Calculations on I2 Sr2 Te1 (P-3m1) (at T = 300 K) with r2SCAN+rVV10 yield a median free path of the heat carriers of 25 nm, a median group speed of heat-conducting phonon modes of 1.3 km s⁻¹ and a median phonon scattering time for heat-carrying modes of 17 ps.